We ran PET-MAD-S 1.6 (machine-learned potential) on cubic Ra<sub>2</sub>YMoO<sub>6</sub> (Fm-3m, #225) and found that its Hill-averaged shear modulus G<sub>H</sub> is 62.63 GPa, its VRH Young's modulus is 159.7 GPa, its C11 is 226.1 GPa, its C12 is 64.53 GPa, its C44 is 52.78 GPa and its Voigt-Reuss-Hill Poisson ratio ν<sub>VRH</sub> is 0.275. When rhombohedral CoIrSi<sub>4</sub> (R-3m, #166) is calculated with PET-OMat-S (machine-learned potential), the Hill-averaged shear modulus G<sub>H</sub> is 46.31 GPa, the VRH Young's modulus is 127.2 GPa, the C11 is 223.8 GPa, the C12 is 110.5 GPa, the C13 is 158.7 GPa and the C33 is 214.5 GPa. We ran PET-OMat-S (machine-learned potential) on tetragonal B<sub>5</sub>N<sub>4</sub>P (I-4, #82) and found that its Hill-averaged shear modulus G<sub>H</sub> is 284.1 GPa, its VRH Young's modulus is 642.6 GPa, its C11 is 632.4 GPa, its C12 is 102.8 GPa, its C13 is 136.8 GPa and its C33 is 594.9 GPa. We ran SevenNet-0 (machine-learned potential) on trigonal Hf<sub>2</sub>Nb<sub>3</sub>N<sub>4</sub> (P-3m1, #164) and found that its Hill-averaged shear modulus G<sub>H</sub> is 60.18 GPa, its VRH Young's modulus is 166.7 GPa, its C11 is 343.4 GPa, its C12 is 207.6 GPa, its C13 is 204.0 GPa and its C33 is 277.2 GPa. When hexagonal RbAgTe (P-6m2, #187) is calculated with vdW-DF3-opt2, the Hill-averaged shear modulus G<sub>H</sub> is 14.86 GPa, the VRH Young's modulus is 37.58 GPa, the C11 is 69.10 GPa, the C12 is 32.76 GPa and the C13 is 9.50 GPa. When Ca6Mg2Cu3Ag (I4mm) is calculated with PET-OMat-S (machine-learned potential), the Hill-averaged shear modulus G<sub>H</sub> is 14.91 GPa, the VRH Young's modulus is 38.47 GPa, the maximum phonon frequency at Γ (simulation cell) is 198.2 cm-1, the E<sub>mix</sub> (ref. Ca<sub>3</sub>MgAg<sub>2</sub> and Ca<sub>3</sub>MgCu<sub>2</sub>, both P4/mmm) is 3.896 meV atom⁻¹, the Voigt-Reuss-Hill Poisson ratio ν<sub>VRH</sub> is 0.290 and the longitudinal wave speed c<sub>L</sub> in a polycrystal is 4.006 km s⁻¹. We ran PET-OMat-S (machine-learned potential) on HfZr2VN4 (P3m1) and found that its Hill-averaged shear modulus G<sub>H</sub> is 116.4 GPa, its VRH Young's modulus is 301.5 GPa, its C11 is 433.2 GPa, its C12 is 136.1 GPa, its C13 is 143.6 GPa and its C33 is 498.6 GPa. When triclinic P<sub>8</sub>Se<sub>3</sub>S (P1, #1) is calculated with rVV10, the Hill-averaged shear modulus G<sub>H</sub> is 15.99 GPa, the VRH Young's modulus is 39.33 GPa, the maximum phonon frequency at Γ (simulation cell) is 475.9 cm-1, the E<sub>mix</sub> (ref. P<sub>2</sub>Se and P<sub>2</sub>S, both C2/m) is 0.137 meV atom⁻¹ and the Voigt-Reuss-Hill Poisson ratio ν<sub>VRH</sub> is 0.230. When rhombohedral BaMg<sub>2</sub>P<sub>2</sub>O<sub>8</sub> (R-3, #148) is calculated with PET-OMat-S+D3(BJ) (machine-learned potential), the Hill-averaged shear modulus G<sub>H</sub> is 57.71 GPa, the VRH Young's modulus is 139.3 GPa, the C11 is 207.9 GPa, the C12 is 61.68 GPa, the C13 is 38.36 GPa and the C33 is 89.48 GPa. We ran PBEsol on monoclinic CaP<sub>4</sub> (P2<sub>1</sub>/c, #14) and found that its Hill-averaged shear modulus G<sub>H</sub> is 22.19 GPa, its VRH Young's modulus is 58.17 GPa, its Voigt-Reuss-Hill Poisson ratio ν<sub>VRH</sub> is 0.310, its longitudinal wave speed c<sub>L</sub> in a polycrystal is 5.789 km s⁻¹ and its v<sub>t</sub> (polycrystal) is 3.035 km s⁻¹. We ran PBEsol on triclinic Ag<sub>4</sub>Zn<sub>2</sub>Si<sub>2</sub>Se<sub>3</sub>S<sub>5</sub> (P1, #1) and found that its Hill-averaged shear modulus G<sub>H</sub> is 20.52 GPa, its VRH Young's modulus is 55.83 GPa, its maximum phonon frequency at Γ (simulation cell) is 497.5 cm-1, its E<sub>mix</sub> (ref. Ag<sub>2</sub>ZnSiS<sub>4</sub> and Ag<sub>2</sub>ZnSiSe<sub>4</sub>, both Pc) is 0.174 meV atom⁻¹, its Voigt-Reuss-Hill Poisson ratio ν<sub>VRH</sub> is 0.360 and its longitudinal wave speed c<sub>L</sub> in a polycrystal is 4.366 km s⁻¹. When monoclinic K<sub>2</sub>AcSbS<sub>4</sub> (P2/m, #10) is calculated with PBEsol, the Hill-averaged shear modulus G<sub>H</sub> is 22.57 GPa, the VRH Young's modulus is 56.97 GPa, the Voigt-Reuss-Hill Poisson ratio ν<sub>VRH</sub> is 0.262, the longitudinal wave speed c<sub>L</sub> in a polycrystal is 4.114 km s⁻¹ and the v<sub>t</sub> (polycrystal) is 2.336 km s⁻¹. We ran PET-OMAD-S (machine-learned potential) on Na2ZnGeSeS3 (Cm) and found that its Hill-averaged shear modulus G<sub>H</sub> is 12.90 GPa, its VRH Young's modulus is 34.79 GPa, its Voigt-Reuss-Hill Poisson ratio ν<sub>VRH</sub> is 0.348, its longitudinal wave speed c<sub>L</sub> in a polycrystal is 4.034 km s⁻¹, its v<sub>t</sub> (polycrystal) is 1.945 km s⁻¹ and its Debye temperature (elastic) is 232.8 K. We ran PET-OMat-S (machine-learned potential) on monoclinic K<sub>2</sub>Y<sub>2</sub>Se<sub>3</sub>S (Cm, #8) and found that its Hill-averaged shear modulus G<sub>H</sub> is 21.01 GPa, its VRH Young's modulus is 52.83 GPa, its maximum phonon frequency at Γ (simulation cell) is 237.6 cm-1, its E<sub>mix</sub> (ref. KYS<sub>2</sub> and KYSe<sub>2</sub>, both P-3m1) is 4.241 meV atom⁻¹, its Voigt-Reuss-Hill Poisson ratio ν<sub>VRH</sub> is 0.257 and its longitudinal wave speed c<sub>L</sub> in a polycrystal is 4.142 km s⁻¹. We ran PET-OMAD-S (machine-learned potential) on orthorhombic In<sub>4</sub>AlAs<sub>2</sub>Sb<sub>3</sub> (Imm2, #44) and found that its Hill-averaged shear modulus G<sub>H</sub> is 21.48 GPa, its VRH Young's modulus is 55.97 GPa, its Voigt-Reuss-Hill Poisson ratio ν<sub>VRH</sub> is 0.303, its empirically predicted hardness H<sub>V</sub> is 3.243 GPa, its longitudinal wave speed c<sub>L</sub> in a polycrystal is 3.749 km s⁻¹ and its v<sub>t</sub> (polycrystal) is 1.993 km s⁻¹. When orthorhombic MoNb<sub>2</sub>Al<sub>9</sub> (Fmmm, #69) is calculated with PET-MAD-S 1.6 (machine-learned potential), the Hill-averaged shear modulus G<sub>H</sub> is 94.15 GPa, the VRH Young's modulus is 225.5 GPa, the Voigt-Reuss-Hill Poisson ratio ν<sub>VRH</sub> is 0.197, the longitudinal wave speed c<sub>L</sub> in a polycrystal is 7.292 km s⁻¹, the v<sub>t</sub> (polycrystal) is 4.478 km s⁻¹ and the Debye temperature (elastic) is 590.6 K.